Calculated properties

1. MFM capacitor of tetragonal (P4mm) KNbO3 (001) with its TiC(001) top and bottom electrodes shorted, 17 cation planes thick, ending in NbO2, rock-salt TiC strained to fit the film, abrupt single-domain model, planes counted from the interface that the polarization points away from: r²SCAN+rVV10 (remark: not checked against measurements; the electrode is strained by up to 8.1%) cation ⟨q_Bader⟩ in cation layer 13 2.84 e, cation ⟨q_Bader⟩ in cation layer 14 0.83 e, cation ⟨q_Bader⟩ in cation layer 15 2.83 e, cation ⟨q_Bader⟩ in cation layer 16 0.83 e, cation ⟨q_Bader⟩ in cation layer 17 2.61 e
2. tetragonal PbTiO3(001) thin film (space group P4mm) with platinum (001) top and bottom electrodes shorted together, 17 cation planes thick, ending in TiO2, fcc Pt strained to fit the film, abrupt single-domain model, with Hf in place of all the outermost cations at its top interface, polarized toward the top interface, planes counted from the interface that the polarization points away from: r²SCAN+rVV10 (remark: not checked against measurements) cation ⟨q_Bader⟩ in cation layer 13 2.28 e, cation ⟨q_Bader⟩ in cation layer 14 1.42 e, cation ⟨q_Bader⟩ in cation layer 15 2.28 e, cation ⟨q_Bader⟩ in cation layer 16 1.44 e, cation ⟨q_Bader⟩ in cation layer 17 2.48 e
3. tetragonal KNbO3(001) thin film (space group P4mm) with palladium (001) top and bottom electrodes shorted together, 17 cation planes thick, ending in KO, fcc Pd strained to fit the film, abrupt single-domain model, planes counted from the interface that the polarization points away from: r²SCAN+rVV10 (remark: not checked against measurements) cation ⟨q_Bader⟩ in cation layer 13 0.83 e, cation ⟨q_Bader⟩ in cation layer 14 2.86 e, cation ⟨q_Bader⟩ in cation layer 15 0.83 e, cation ⟨q_Bader⟩ in cation layer 16 2.83 e, cation ⟨q_Bader⟩ in cation layer 17 0.80 e
4. a shorted capacitor of tetragonal (P4mm) BaTiO3 (001) between SrO-ended SrRuO3(001) electrodes, 17 cation planes thick, ending in TiO2, cubic perovskite SrRuO3 strained to fit the film, abrupt single-domain model, with Hf in place of all the outermost cations at its top interface, polarized toward the top interface, planes counted from the interface that the polarization points away from: r²SCAN+rVV10 (remark: not checked against measurements) cation ⟨q_Bader⟩ in cation layer 13 2.30 e, cation ⟨q_Bader⟩ in cation layer 14 1.56 e, cation ⟨q_Bader⟩ in cation layer 15 2.30 e, cation ⟨q_Bader⟩ in cation layer 16 1.56 e, cation ⟨q_Bader⟩ in cation layer 17 2.57 e
5. tetragonal PbTiO3(001) thin film (space group P4mm) with vanadium (001) top and bottom electrodes shorted together, 17 cation planes thick, ending in TiO2, bcc V strained to fit the film, abrupt single-domain model, planes counted from the interface that the polarization points away from: r²SCAN+rVV10 (remark: not checked against measurements; the electrode is strained by up to 7.9%) cation ⟨q_Bader⟩ in cation layer 13 2.28 e, cation ⟨q_Bader⟩ in cation layer 14 1.42 e, cation ⟨q_Bader⟩ in cation layer 15 2.26 e, cation ⟨q_Bader⟩ in cation layer 16 1.43 e, cation ⟨q_Bader⟩ in cation layer 17 1.75 e
6. tetragonal BaTiO3(001) thin film (space group P4mm) with palladium (001) top and bottom electrodes shorted together, 17 cation planes thick, ending in BaO, fcc Pd strained to fit the film, abrupt single-domain model, planes counted from the interface that the polarization points away from: r²SCAN+rVV10 (remark: not checked against measurements) cation ⟨q_Bader⟩ in cation layer 13 1.56 e, cation ⟨q_Bader⟩ in cation layer 14 2.29 e, cation ⟨q_Bader⟩ in cation layer 15 1.56 e, cation ⟨q_Bader⟩ in cation layer 16 2.27 e, cation ⟨q_Bader⟩ in cation layer 17 1.51 e
7. short-circuited metal-ferroelectric-metal capacitor of P4mm PbZr0.5Ti0.5O3(001) with RuO2-terminated SrRuO3(001) as the metal, 17 cation planes thick, ending in PbO, ordered alloy, cubic perovskite SrRuO3 strained to fit the film, abrupt single-domain model, planes counted from the interface that the polarization points away from: r²SCAN+rVV10 (remark: not checked against measurements) cation ⟨q_Bader⟩ in cation layer 13 1.40 e, cation ⟨q_Bader⟩ in cation layer 14 2.46 e, cation ⟨q_Bader⟩ in cation layer 15 1.40 e, cation ⟨q_Bader⟩ in cation layer 16 2.46 e, cation ⟨q_Bader⟩ in cation layer 17 1.39 e
8. a shorted capacitor of wurtzite AlN (0001) between Ti-ended TiN(111) electrodes, 16 cation planes thick, rock-salt TiN strained to fit the film, abrupt single-domain model, planes counted from the interface that the polarization points away from: r²SCAN+rVV10 (remark: not checked against measurements) cation ⟨q_Bader⟩ in cation layer 13 2.40 e, cation ⟨q_Bader⟩ in cation layer 14 2.40 e, cation ⟨q_Bader⟩ in cation layer 15 2.40 e, cation ⟨q_Bader⟩ in cation layer 16 1.46 e
9. short-circuited metal-ferroelectric-metal capacitor of P4mm BaTiO3(001) with SrO-terminated SrIrO3(001) as the metal, 17 cation planes thick, ending in TiO2, cubic perovskite SrIrO3 strained to fit the film, abrupt single-domain model, planes counted from the interface that the polarization points away from: r²SCAN+rVV10 (remark: not checked against measurements) cation ⟨q_Bader⟩ in cation layer 13 2.30 e, cation ⟨q_Bader⟩ in cation layer 14 1.56 e, cation ⟨q_Bader⟩ in cation layer 15 2.30 e, cation ⟨q_Bader⟩ in cation layer 16 1.56 e, cation ⟨q_Bader⟩ in cation layer 17 2.29 e
10. tetragonal PbTiO3(001) thin film (space group P4mm) with aluminum (001) top and bottom electrodes shorted together, 17 cation planes thick, ending in TiO2, fcc Al strained to fit the film, abrupt single-domain model, planes counted from the interface that the polarization points away from: r²SCAN+rVV10 (remark: not checked against measurements) cation ⟨q_Bader⟩ in cation layer 13 2.28 e, cation ⟨q_Bader⟩ in cation layer 14 1.42 e, cation ⟨q_Bader⟩ in cation layer 15 2.26 e, cation ⟨q_Bader⟩ in cation layer 16 1.40 e, cation ⟨q_Bader⟩ in cation layer 17 1.83 e
11. tetragonal BaTiO3(001) thin film (space group P4mm) with aluminum (001) top and bottom electrodes shorted together, 17 cation planes thick, ending in TiO2, fcc Al strained to fit the film, abrupt single-domain model, planes counted from the interface that the polarization points away from: r²SCAN+rVV10 (remark: not checked against measurements) cation ⟨q_Bader⟩ in cation layer 13 2.27 e, cation ⟨q_Bader⟩ in cation layer 14 1.56 e, cation ⟨q_Bader⟩ in cation layer 15 2.25 e, cation ⟨q_Bader⟩ in cation layer 16 1.56 e, cation ⟨q_Bader⟩ in cation layer 17 1.91 e
12. a shorted capacitor of tetragonal (P4mm) BaTiO3 (001) between Ni-ended NiAl(001) electrodes, 17 cation planes thick, ending in TiO2, CsCl-type NiAl strained to fit the film, abrupt single-domain model, planes counted from the interface that the polarization points away from: r²SCAN+rVV10 (remark: not checked against measurements) cation ⟨q_Bader⟩ in cation layer 13 2.29 e, cation ⟨q_Bader⟩ in cation layer 14 1.56 e, cation ⟨q_Bader⟩ in cation layer 15 2.28 e, cation ⟨q_Bader⟩ in cation layer 16 1.56 e, cation ⟨q_Bader⟩ in cation layer 17 2.07 e
13. (001)-oriented ferroelectric PbTiO3 film (P4mm) sandwiched between short-circuited nickel-terminated NiAl(001) electrodes, 17 cation planes thick, ending in PbO, CsCl-type NiAl strained to fit the film, abrupt single-domain model, planes counted from the interface that the polarization points away from: r²SCAN+rVV10 (remark: not checked against measurements) cation ⟨q_Bader⟩ in cation layer 13 1.43 e, cation ⟨q_Bader⟩ in cation layer 14 2.29 e, cation ⟨q_Bader⟩ in cation layer 15 1.43 e, cation ⟨q_Bader⟩ in cation layer 16 2.29 e, cation ⟨q_Bader⟩ in cation layer 17 1.02 e
14. MFM capacitor of tetragonal (P4mm) BaTiO3 (001) with its VN(001) top and bottom electrodes shorted, 17 cation planes thick, ending in BaO, rock-salt VN strained to fit the film, abrupt single-domain model, planes counted from the interface that the polarization points away from: r²SCAN+rVV10 (remark: not checked against measurements) cation ⟨q_Bader⟩ in cation layer 13 1.56 e, cation ⟨q_Bader⟩ in cation layer 14 2.29 e, cation ⟨q_Bader⟩ in cation layer 15 1.57 e, cation ⟨q_Bader⟩ in cation layer 16 2.27 e, cation ⟨q_Bader⟩ in cation layer 17 1.55 e
15. a shorted capacitor of tetragonal (P4mm) BaTiO3 (001) between Pt(001) electrodes, 17 cation planes thick, ending in TiO2, fcc Pt strained to fit the film, abrupt single-domain model, planes counted from the interface that the polarization points away from: r²SCAN+rVV10 (remark: not checked against measurements) cation ⟨q_Bader⟩ in cation layer 13 2.29 e, cation ⟨q_Bader⟩ in cation layer 14 1.56 e, cation ⟨q_Bader⟩ in cation layer 15 2.29 e, cation ⟨q_Bader⟩ in cation layer 16 1.56 e, cation ⟨q_Bader⟩ in cation layer 17 2.12 e
16. short-circuited metal-ferroelectric-metal capacitor of P4mm KNbO3(001) with NiO2-terminated LaNiO3(001) as the metal, 17 cation planes thick, ending in KO, cubic perovskite LaNiO3 strained to fit the film, abrupt single-domain model, planes counted from the interface that the polarization points away from: r²SCAN+rVV10 (remark: not checked against measurements) cation ⟨q_Bader⟩ in cation layer 13 0.83 e, cation ⟨q_Bader⟩ in cation layer 14 2.86 e, cation ⟨q_Bader⟩ in cation layer 15 0.83 e, cation ⟨q_Bader⟩ in cation layer 16 2.85 e, cation ⟨q_Bader⟩ in cation layer 17 0.83 e
17. parallel-plate capacitor of wurtzite-type Al0.67Sc0.33N(0001) with both Pt(111) plates grounded, 16 cation planes thick, ordered alloy with zigzag chains of the rarer cation, fcc Pt strained to fit the film, abrupt single-domain model, planes counted from the interface that the polarization points away from: r²SCAN+rVV10 (remark: not checked against measurements) cation ⟨q_Bader⟩ in cation layer 13 2.23 e, cation ⟨q_Bader⟩ in cation layer 14 2.23 e, cation ⟨q_Bader⟩ in cation layer 15 2.23 e, cation ⟨q_Bader⟩ in cation layer 16 2.19 e
18. a shorted capacitor of tetragonal (P4mm) KNbO3 (001) between Ir(001) electrodes, 17 cation planes thick, ending in NbO2, fcc Ir strained to fit the film, abrupt single-domain model, planes counted from the interface that the polarization points away from: r²SCAN+rVV10 (remark: not checked against measurements) cation ⟨q_Bader⟩ in cation layer 13 2.86 e, cation ⟨q_Bader⟩ in cation layer 14 0.83 e, cation ⟨q_Bader⟩ in cation layer 15 2.84 e, cation ⟨q_Bader⟩ in cation layer 16 0.83 e, cation ⟨q_Bader⟩ in cation layer 17 2.44 e
19. a shorted capacitor of tetragonal (P4mm) PbTiO3 (001) between SrO-ended SrRuO3(001) electrodes, 21 cation planes thick, ending in TiO2, cubic perovskite SrRuO3 strained to fit the film, abrupt single-domain model, planes counted from the interface that the polarization points away from: r²SCAN+rVV10 (remark: not checked against measurements) cation ⟨q_Bader⟩ in cation layer 13 2.32 e, cation ⟨q_Bader⟩ in cation layer 14 1.44 e, cation ⟨q_Bader⟩ in cation layer 15 2.32 e, cation ⟨q_Bader⟩ in cation layer 16 1.44 e, cation ⟨q_Bader⟩ in cation layer 17 2.32 e, cation ⟨q_Bader⟩ in cation layer 18 1.44 e
20. a shorted capacitor of tetragonal (P4mm) BaTiO3 (001) between Ag(001) electrodes, 16 cation planes thick, ending in TiO2 below and BaO above, fcc Ag strained to fit the film, abrupt single-domain model, polarized toward the top interface, reached by spontaneous reversal from the opposite polarity, planes counted from the interface that the polarization points away from: r²SCAN+rVV10 (remark: not checked against measurements) cation ⟨q_Bader⟩ in cation layer 13 2.29 e, cation ⟨q_Bader⟩ in cation layer 14 1.56 e, cation ⟨q_Bader⟩ in cation layer 15 2.27 e, cation ⟨q_Bader⟩ in cation layer 16 1.54 e
21. a shorted capacitor of tetragonal (P4mm) KNbO3 (001) between Rh(001) electrodes, 17 cation planes thick, ending in NbO2, fcc Rh strained to fit the film, abrupt single-domain model, planes counted from the interface that the polarization points away from: r²SCAN+rVV10 (remark: not checked against measurements) cation ⟨q_Bader⟩ in cation layer 13 2.85 e, cation ⟨q_Bader⟩ in cation layer 14 0.83 e, cation ⟨q_Bader⟩ in cation layer 15 2.84 e, cation ⟨q_Bader⟩ in cation layer 16 0.83 e, cation ⟨q_Bader⟩ in cation layer 17 2.44 e
22. a shorted capacitor of tetragonal (P4mm) BaTiO3 (001) between Au(001) electrodes, 16 cation planes thick, ending in TiO2 below and BaO above, fcc Au strained to fit the film, abrupt single-domain model, polarized toward the top interface, planes counted from the interface that the polarization points away from: r²SCAN+rVV10 (remark: not checked against measurements) cation ⟨q_Bader⟩ in cation layer 13 2.29 e, cation ⟨q_Bader⟩ in cation layer 14 1.57 e, cation ⟨q_Bader⟩ in cation layer 15 2.28 e, cation ⟨q_Bader⟩ in cation layer 16 1.56 e
23. a shorted capacitor of tetragonal (P4mm) KNbO3 (001) between Al(001) electrodes, 16 cation planes thick, ending in NbO2 below and KO above, fcc Al strained to fit the film, abrupt single-domain model, polarized away from the top interface, planes counted from the interface that the polarization points away from: r²SCAN+rVV10 (remark: not checked against measurements; an electrode reconstructed) cation ⟨q_Bader⟩ in cation layer 13 0.83 e, cation ⟨q_Bader⟩ in cation layer 14 2.80 e, cation ⟨q_Bader⟩ in cation layer 15 0.83 e, cation ⟨q_Bader⟩ in cation layer 16 2.14 e